Computed values

We ran PBEsol on rhombohedral Au1 Co1 O2 in R-3m, #166 (remark: without LO-TO splitting) and found that its ω_max(Γ) is 638 1/cm.

When Na3TeF in Pm-3m (-2.4% biaxial strain in the (001) plane, other dimensions held) is calculated with HSE12+SOC (remark: without LO-TO splitting), the ω_max(Γ) is 279 1/cm.

We ran r²SCAN on orthorhombic Be1 Se4 Te1 Zn4 in Imm2, #44 (remark: without LO-TO splitting) and found that its ω_max(Γ) is 489 1/cm.

We ran rVV10 on monoclinic In1 Sb1 Se1 Te2 in C2/m, #12 (+1% uniaxial strain along [010]) (remark: without LO-TO splitting) and found that its ω_max(Γ) is 165 1/cm.